Computed values

crystal	system	functional	remark	¹⁷O quadrupolar coupling constant C_Q [MHz]
amorphous Ga-Zn mixed oxide with a molar Ga-to-Zn ratio of 1:2	O atom (bonded to 1 Ga and 3 Zn; 3.78 Å from the defect) at an O vacancy holding two H (charge +2; as one H on metal and a hydroxyl; the missing O was bonded to 1 Ga and 3 Zn; nearest metals Ga at 1.7 Å, Zn at 2.1 Å, Zn at 2.3 Å, Zn at 2.9 Å and Ga at 3.4 Å)	LAK on r²SCAN geometries	such values missed their lab check; a learned potential made the glass	2.57